Simulation summary

formula	symmetry	functional	result
Ta2FeRu5B2	P4/mbm	DFT (r2SCAN)	number of 2p electrons per boron atom in filled states 2.5; centre of gravity of the occupied B 2p states with respect to the Fermi energy -4.69 eV
Ir4Zn3Ga	I4/mmm	DFT (r2SCAN)	number of 5d electrons per iridium atom in filled states 8.3; centre of gravity of the occupied Ir 5d states with respect to the Fermi energy -2.43 eV; number of 3d electrons per zinc atom in filled states 9.9; centre of gravity of the occupied Zn 3d states with respect to the Fermi energy -6.90 eV; number of 4s electrons per gallium atom in filled states 1.2; centre of gravity of the occupied Ga 4s states with respect to the Fermi energy -7.73 eV
BiInSe2	R-3m	r2SCAN+rVV10	number of 6s electrons per bismuth atom in filled states 2.0; centre of gravity of the occupied Bi 6s states with respect to the Fermi energy -11.14 eV; number of 6p electrons per bismuth atom in filled states 2.4; number of 5s electrons per indium atom in filled states 1.7; centre of gravity of the occupied In 5s states with respect to the Fermi energy -3.84 eV; number of 5p electrons per indium atom in filled states 1.2
Cs2NaNbF6	Fm-3m	DFT (r2SCAN)	number of 5p electrons per cesium atom in filled states 5.9; occupied Cs 5p band center relative to the valence band maximum -9.53 eV; number of 4d electrons per niobium atom in filled states 3.0; occupied Nb 4d band center relative to the valence band maximum -3.16 eV; number of 2p electrons per fluorine atom in filled states 5.7; occupied F 2p band center relative to the valence band maximum -6.40 eV
Sr2SnSe3F2	Pnma	DFT (r2SCAN)	number of 5s electrons per tin atom in filled states 1.2; occupied Sn 5s band center relative to the valence band maximum -7.74 eV; number of 5p electrons per tin atom in filled states 1.8; occupied Sn 5p band center relative to the valence band maximum -4.07 eV; number of 4p electrons per selenium atom in filled states 4.8; occupied Se 4p band center relative to the valence band maximum -1.50 eV
V2Al5Ge5	Cmcm	DFT (r2SCAN)	number of 3d electrons per vanadium atom in filled states 4.1; centre of gravity of the occupied V 3d states with respect to the Fermi energy -2.05 eV; number of 3p electrons per aluminum atom in filled states 1.9; centre of gravity of the occupied Al 3p states with respect to the Fermi energy -4.99 eV; number of 4s electrons per germanium atom in filled states 1.3; centre of gravity of the occupied Ge 4s states with respect to the Fermi energy -8.94 eV
EuCrAmSnO6	F-43m	r2SCAN+U	number of 5d electrons per europium atom in filled states 0.9; centre of gravity of the occupied Eu 5d states with respect to the Fermi energy -4.32 eV; number of 4f electrons per europium atom in filled states 6.7; centre of gravity of the occupied Eu 4f states with respect to the Fermi energy -0.51 eV; number of 3d electrons per chromium atom in filled states 4.1; centre of gravity of the occupied Cr 3d states with respect to the Fermi energy -3.17 eV
C6H12N4O6	P21/c	r2SCAN+rVV10	number of 2p electrons per nitrogen atom in filled states 4.2; occupied N 2p band center relative to the valence band maximum -4.51 eV
La4Mg3Ir2	P2/m	DFT (r2SCAN)	number of 5d electrons per lanthanum atom in filled states 2.5; centre of gravity of the occupied La 5d states with respect to the Fermi energy -1.92 eV; number of 4f electrons per lanthanum atom in filled states 0.2; centre of gravity of the occupied La 4f states with respect to the Fermi energy -1.77 eV; number of 5d electrons per iridium atom in filled states 8.1; centre of gravity of the occupied Ir 5d states with respect to the Fermi energy -2.58 eV
Sc2Pt5Si3	Cmc21	DFT (r2SCAN)	number of 3d electrons per scandium atom in filled states 1.9; centre of gravity of the occupied Sc 3d states with respect to the Fermi energy -2.65 eV; number of 5d electrons per platinum atom in filled states 9.0; centre of gravity of the occupied Pt 5d states with respect to the Fermi energy -4.10 eV; number of 3p electrons per silicon atom in filled states 3.0; centre of gravity of the occupied Si 3p states with respect to the Fermi energy -4.47 eV
BaPdCuSn2	P4/nmm	DFT (r2SCAN)	number of 5p electrons per barium atom in filled states 6.0; centre of gravity of the occupied Ba 5p states with respect to the Fermi energy -13.36 eV; number of 4d electrons per palladium atom in filled states 9.4; centre of gravity of the occupied Pd 4d states with respect to the Fermi energy -3.17 eV; number of 3d electrons per copper atom in filled states 9.8; centre of gravity of the occupied Cu 3d states with respect to the Fermi energy -2.95 eV
ReSi2O3(PO4)3	P-1	DFT (r2SCAN)	number of 5d electrons per rhenium atom in filled states 3.8; occupied Re 5d band center relative to the valence band maximum -4.89 eV; number of 3p electrons per silicon atom in filled states 0.9; occupied Si 3p band center relative to the valence band maximum -6.74 eV; number of 3p electrons per phosphorus atom in filled states 1.1; occupied P 3p band center relative to the valence band maximum -5.85 eV
Sc2PdB6	Pbam	DFT (r2SCAN)	number of 3d electrons per scandium atom in filled states 1.8; centre of gravity of the occupied Sc 3d states with respect to the Fermi energy -3.21 eV; number of 4d electrons per palladium atom in filled states 8.8; centre of gravity of the occupied Pd 4d states with respect to the Fermi energy -4.96 eV; number of 2p electrons per boron atom in filled states 2.6; centre of gravity of the occupied B 2p states with respect to the Fermi energy -4.66 eV
C28H22N2O18Sm2	P-1	r2SCAN+rVV10	number of 2p electrons per nitrogen atom in filled states 3.3; occupied N 2p band center relative to the valence band maximum -6.88 eV; number of 1s electrons per hydrogen atom in filled states 0.6; occupied H 1s band center relative to the valence band maximum -6.24 eV; number of 5d electrons per samarium atom in filled states 1.2; occupied Sm 5d band center relative to the valence band maximum -4.23 eV
ScFe6Ga6	Immm	DFT (r2SCAN)	number of 4p electrons per gallium atom in filled states 2.4; centre of gravity of the occupied Ga 4p states with respect to the Fermi energy -3.58 eV
Fe2Ni3Pt	C2/m	DFT (r2SCAN)	number of 3d electrons per iron atom in filled states 6.6; centre of gravity of the occupied Fe 3d states with respect to the Fermi energy -3.47 eV; number of 3d electrons per nickel atom in filled states 8.8; centre of gravity of the occupied Ni 3d states with respect to the Fermi energy -2.21 eV; number of 5d electrons per platinum atom in filled states 9.1; centre of gravity of the occupied Pt 5d states with respect to the Fermi energy -4.07 eV